## Au2Al in Cmc21, neutral Au vacancy (9-fold site), 36-atom cell, Al-rich
PBEsol results
E_f: 0.42 eV

## TaWGeSi3 in No. 99, neutral Si-on-Ge antisite defect (Si(Ge)), supercell size: 24 atoms, reference: pure elements
optB88-vdW results
remark: doubtful: it includes the strain energy of another functional's geometry
E_f: -0.54 eV

## RhNiZn2 in No. 225, neutral Rh-site vacancy (V(Rh)), supercell size: 32 atoms, reference: pure elements
PET-OMat-S (machine-learned potential) results
E_f: 0.92 eV

## Sc8Se in No. 189, neutral Sc-site vacancy (V(Sc)) (12-fold site), Se-rich limit, 27-atom supercell
LDA results
remark: doubtful: it includes the strain energy of another functional's geometry
E_f: 1.73 eV

## Tl3TaS3Se in No. 160, neutral S-site vacancy (V(S)), supercell size: 32 atoms, reference: pure elements
LDA results
remark: doubtful: it includes the strain energy of another functional's geometry
E_f: 4.47 eV

## ordered Zr0.75Ti0.25Se0.25Te1.75 in No. 156, neutral Te-site vacancy (V(Te)) (site 4 of 7), supercell size: 36 atoms, reference: pure elements
r2SCAN+D3(BJ) results
E_f: 2.84 eV

## Pt4Ni3Al2 in No. 12, neutral Al-on-Ni antisite defect (Al(Ni)) (next to 3 Al, 3 Ni and 6 Pt), supercell size: 36 atoms, reference: pure elements
r2SCAN+rVV10 results
remark: doubtful: it includes the strain energy of another functional's geometry
E_f: -1.66 eV

## Ni6InSb in No. 187, neutral Ni-site vacancy (V(Ni)) (site 1 of 2), supercell size: 24 atoms, reference: pure elements
PBEsol results
E_f: 0.87 eV

## ScHf3Al8 in P3m1, neutral Sc-on-Hf antisite (next to 12 Al, 3 Hf and 1 Sc), 36-atom cell, from the pure elements
r2SCAN+SOC results
remark: doubtful: it includes the strain energy of another functional's geometry
E_f: 0.07 eV

## ordered Pt3Ge1.5Si0.5 in No. 12, neutral Ge-on-Pt antisite defect (Ge(Pt)) (next to 3 Ge, 5 Pt and 2 Si), supercell size: 30 atoms, reference: pure elements
PBEsol results
remark: doubtful
E_f: 1.50 eV

## Fe2Co3Pd3 in No. 115, neutral Co-site vacancy (V(Co)) (next to 2 Co, 4 Fe and 6 Pd), supercell size: 32 atoms, reference: pure elements
PBEsol results
E_f: 1.58 eV

## Al7As4Sb3 in No. 44, neutral Al-site vacancy (V(Al)) (site 1 of 4), supercell size: 28 atoms, reference: pure elements
PBEsol results
E_f: 3.20 eV

## Mg6CuGa2 in No. 189, neutral Ga-on-Mg antisite defect (Ga(Mg)) (12-fold site), supercell size: 27 atoms, reference: pure elements
PET-MAD-S 1.6 (machine-learned potential) results
E_f: -0.10 eV

## Sc6PtBi2 in No. 157, neutral Sc interstitial (Sc(i)), supercell size: 27 atoms, reference: pure elements
r2SCAN results
E_f: 2.50 eV

## Sc2Co3Pt in P63/mmc, neutral Sc-on-Co antisite, 36-atom cell, from the pure elements
r2SCAN results
remark: doubtful: it includes the strain energy of another functional's geometry
E_f: 1.40 eV

## CaLaAuGe in F-43m, neutral Ge interstitial, 32-atom cell, from the pure elements
HSE06 results
remark: doubtful: it includes the strain energy of another functional's geometry
E_f: 1.77 eV

## La3W2N6 in No. 139, neutral La interstitial (La(i)), supercell size: 33 atoms, reference: pure elements
MACE-MPA-0 (machine-learned potential) results
E_f: 3.92 eV

## Mg2Sc6C in No. 225, neutral interstitial N (N(i)), supercell size: 36 atoms, reference: pure elements
LDA results
remark: doubtful: it includes the strain energy of another functional's geometry
E_f: -5.21 eV

## Y3AgAl3Ge2 in No. 157, neutral Y-site vacancy (V(Y)), supercell size: 27 atoms, reference: pure elements
optPBE-vdW results
remark: doubtful: it includes the strain energy of another functional's geometry
E_f: 2.29 eV

## MoPt9In2 in No. 123, neutral Pt-site vacancy (V(Pt)) (site 2 of 4), supercell size: 24 atoms, reference: pure elements
HSE06 results
remark: doubtful: it includes the strain energy of another functional's geometry
E_f: 1.00 eV

## ordered In0.375Ga0.625Se0.75S0.25 in No. 6, neutral S-site vacancy (V(S)) (next to 3 Ga), supercell size: 32 atoms, reference: pure elements
MACE-MPA-0 (machine-learned potential) results
remark: doubtful: it includes the strain energy of another functional's geometry
E_f: 2.88 eV

## MoSi3C4 in No. 1, neutral C-site vacancy (V(C)) (site 1 of 4), supercell size: 32 atoms, reference: pure elements
PBEsol results
E_f: 2.93 eV

## Mg6IrBi2 in No. 157, neutral Bi-on-Mg antisite defect (Bi(Mg)) (9-fold site), supercell size: 27 atoms, reference: pure elements
PBEsol results
E_f: 0.50 eV

## ordered GaSe0.5S0.5 in No. 8, neutral Ga-site vacancy (V(Ga)) (site 6 of 6), supercell size: 36 atoms, reference: pure elements
PET-OMat-S (machine-learned potential) results
remark: doubtful: it includes the strain energy of another functional's geometry
E_f: 1.85 eV

## Li3Tl2Br5 in No. 12, neutral Br-site vacancy (V(Br)) (site 3 of 3), supercell size: 30 atoms, reference: pure elements
PBEsol results
E_f: 3.30 eV

## ScIn3Ga2N6 in No. 156, neutral N-site vacancy (V(N)) (site 3 of 6), supercell size: 36 atoms, reference: pure elements
r2SCAN+D3(BJ)-ATM results
E_f: 2.11 eV

## Zr3RhGa5 in P31m, neutral Ga-on-Zr antisite, 27-atom cell, from the pure elements
r2SCAN results
E_f: 2.21 eV

## NbWMo2Se8 in No. 8, neutral Se-on-Mo antisite defect (Se(Mo)) (site 2 of 2), supercell size: 24 atoms, reference: pure elements
r2SCAN results
remark: doubtful: it includes the strain energy of another functional's geometry
E_f: 5.23 eV

## Nb6WIr in Amm2, neutral Nb vacancy (site 2 of 4), 32-atom cell, from the pure elements
PET-MAD-S 1.6 (machine-learned potential) results
E_f: 1.93 eV

## LiCd2GaS4 in No. 121, neutral Li-site vacancy (V(Li)), supercell size: 32 atoms, reference: pure elements
LAK results
remark: doubtful: it includes the strain energy of another functional's geometry
E_f: 4.08 eV

## Ca2Pd4InSn in P-3m1, neutral Sn vacancy, 32-atom cell, from the pure elements
HSE06 results
remark: doubtful: it includes the strain energy of another functional's geometry
E_f: 2.62 eV

## ZnGaAlSe3Te in No. 1, neutral Se-site vacancy (V(Se)) (site 1 of 3), supercell size: 35 atoms, reference: pure elements
MACE-MPA-0 (machine-learned potential) results
E_f: 2.92 eV